First-principles data

Ba2ErPuO6 (C2/m); r²SCAN shifted to the HSE06 gap; n(589 nm) at 14° from the b axis: 2.05; refractive index at 589 nm for light polarized at 32° to a: 2.05; principal refractive index at 589 nm (axis inclined 7° to c): 2.06